Computed values

When 2H-WSe2 (space group P63/mmc) doped with 2.0×10²¹ cm⁻³ chlorine occupying 6.25% of the selenium sites (ordered uncharged dopants in a bulk layered crystal, r2SCAN+rVV10-optimized lattice of the undoped material, spin-orbit effects ignored) is calculated with r2SCAN on r2SCAN+rVV10 geometries (remark: not checked against measurements; the sampled k-points may miss some valleys), the Fermi level above the conduction band edge (undoped host with as many electrons in jellium) is 0.291 eV.
We ran r2SCAN+rVV10 on the reaction CH3* + H* → CH4(g) (recombinative desorption) at facing atoms of two dimer rows (Si-CH3 and Si-H) on otherwise H-terminated Si(001)-(2×1) (simulation cell of area 2.36 nm²) (remark: its k-points omit Γ, so the gap may be too wide) and found that its highest occupied level of the slab (before the step, relative to vacuum) is -5.30 eV, its lowest unoccupied level of the slab (before the step, relative to vacuum) is -3.32 eV and its highest occupied level of the slab (after the step, with any gaseous product gone, relative to vacuum) is -5.13 eV.
We ran PBEsol (partly with r2SCAN force constants) + T-matrix and Boltzmann transport on the point defect Ir_Si in beta-Si3N4 (q = +1, defect density 1×10²⁰ cm⁻³, without phonon-carrier scattering, orientational average) (remark: the same calculation in r2SCAN missed its lab check on dopants that give free carriers; the defect's scattering is probably a little low; this method makes the pure crystal's conductivity far too high) and found that its lattice thermal conductivity at 300 K (with only the defect's force-constant change) is 76.7 W/(m K).
When P42/nmc-phase HfO2 with 3.12% La and 3.12% Y cation substitution, compensated by vacancies on 1.56% of the O sites (stress-free, Hf30LaYO63 SQS supercell, one configuration) is calculated with r2SCAN (remark: the same calculation in r2SCAN+rVV10 missed its lab check; the tetragonal cell is distorted, and is tetragonal only on average), the mean static permittivity (at fixed strain) is 30.5, the lowest principal static permittivity (at fixed strain) is 21.9, the middle principal static permittivity (at fixed strain) is 32.2 and the highest principal static permittivity (at fixed strain) is 37.4.
We ran ωB97M-V//r2SCAN+rVV10 on MgCp2 adsorbed on a free monolayer of WS2 (molecularly adsorbed at 0.72 per nm²) (remark: not checked against measurements) and found that its adsorption energy (negative if bound) is -0.62 eV.
We ran RPBE//rev-vdW-DF2 on the reaction HfSi(s) + SiH4(g) → HfSi2(s) + 2 H2(g) (remark: not checked against measurements) and found that its electronic reaction energy is -0.02 eV, its reaction free energy with each gas at 1 bar (200 °C) is -0.55 eV, its reaction free energy with each gas at 1 bar (300 °C) is -0.64 eV and its reaction free energy with each gas at 1 bar (400 °C) is -0.74 eV.
We ran r2SCAN+rVV10 on rescaled rev-vdW-DF2 geometries on one iodine atom incorporated on the nickel sublattice of NiSi at 3.3 Å below the Ni/Si-terminated (010) face (indexed with b < a < c) (remark: the same calculation in rev-vdW-DF2 missed its lab check on pure metals; metastable, as a structure with a displaced host atom lies over 1 eV lower) and found that its substitution energy (I taken from gaseous HI minus ½ H2, Ni returned to ferromagnetic solid Ni) is 6.42 eV.
We ran rev-vdW-DF2 on r2SCAN+rVV10 geometries on one Hf atom on free-standing monolayer 1H-MoSe2 with O in place of one Se of the upper face (remark: the same calculation in r2SCAN+rVV10 missed its lab check; the highest hop lies on one face, not in the crossing) and found that its energy relative to the free atom (at the transition state for passing through) is -2.45 eV and its energy relative to an adatom on the pristine sheet (at the transition state for passing through) is -0.34 eV.